Calculated properties

PBE predicts that hafnium zirconate (No. 115) (+2.4% biaxial strain in the (001) plane) has a lattice constant a of 3.698 Å, a lattice constant c of 5.218 Å, a density of 7.765 g/cm³, a mean distance to the nearest neighbour of 2.099 Å, a shortest distance from Zr to its first shell of neighbours of 2.102 Å and a longest distance from Zr to its first shell of neighbours of 2.102 Å.
GW (G0W0 from PBEsol) gives 4H-carborundum (+1.5% biaxial strain in the (0001) plane) a calculated band gap of 3.01 eV. In experiments on unstrained SiC (4H, P63mc), the band gap is 3.1 eV (298 K).
LDA predicts that VBiS4 (No. 10) (remark: doubtful: it includes the strain energy of another functional's geometry) has an energy of formation of -0.56 eV per atom.
r2SCAN predicts that CoTlAsO4 (No. 15) has a net moment of 0.00 μB per atom.
r2SCAN predicts that HfW (R-3m) has a density of states within about 0.2 eV of the Fermi level of 1.266 states/eV per atom, a mean Fermi velocity of 4.703 10⁵ m/s and an energy relative to the P4/mmm structure of 110.9 meV/atom.
MS2 predicts that Sn2GeSe3 (No. 164) (-2.25% biaxial strain in the (0001) plane, other dimensions held) has a calculated band gap of 0.00 eV.
RPBE gives an isolated sheet of lead dichloride (-0.5% uniaxial strain along a shortest lattice vector) an electron affinity of 4.17 eV.
HSE06 gives Mg4TeSeS2 (Cm) a calculated band gap of 2.85 eV.